Computed values

When the manganese iron silicide MnFe₂Si in Fm3̄m ((110) in-plane biaxial strain of +1.6%, no out-of-plane cell relaxation) is calculated with PET-OMat-S (machine-learned potential) (remark: without LO-TO splitting), the top optical phonon is 327 cm⁻¹.